DFT results

With HSE, we obtain for BaSrZrTiO6 in Pmm2 (+1.5% uniaxial strain along [001]) a computed E_g (direct) of 4.032 eV. Calculations on AlB5N6 in Amm2 (at 4.5 GPa) with PBE+D3(BJ) yield a computed E_g (direct) of 2.657 eV. Calculations on half-Heusler TiNiSi (+1.6% uniaxial strain along [111], other dimensions held) with HSEsol yield a computed E_g (direct) of 1.674 eV. With SCAN, we obtain for lutetium oxide chloride in P4/nmm a computed E_g (direct) of 5.378 eV.